Simulation summary

With DFT-r2SCAN, we obtain for an O atom (bonded to 2 In and 1 Ga; to 2 In, 1 Ga and 1 Zn without the defect; 3.33 Å from the defect) at an O vacancy holding one H (charge -1; as H on metal; the missing O was bonded to 1 In, 1 Ga and 2 Zn; nearest metals Zn at 1.9 Å, Zn at 1.9 Å, In at 2.5 Å, Ga at 2.9 Å and In at 3.4 Å) in amorphous oxide with a metal composition of In:Ga:Zn = 1:1:2 (remark: not checked against measurements; a learned potential made the glass; it may ionize in a larger cell; metals trap two of the electrons, and in HSE06 such forms are almost never as stable as charge +1; includes a lasting rearrangement of the glass; without the cell's charged background, about 0.2 eV higher per unit of positive charge; with the core hole its sign may differ) an initial-state O 1s binding-energy shift (relative to its element's mean in the defect-free film) of -0.07 eV and an initial-state O 1s binding-energy shift (relative to the same atom without the defect) of -0.26 eV.